Computed values

1. cubic BaMg3Te4 (space group No. 221): WC (remark: doubtful: the cell and its end members may not have kept one structure) energy of mixing ΔE_mix (reference states: BaTe and MgTe, both in space group Fm-3m) 204.1 meV atom⁻¹